Compound  Space group  Method  Conduction-band effective mass [m0]
Hf₂SSe₃  #6  r2SCAN+D3(BJ)  0.50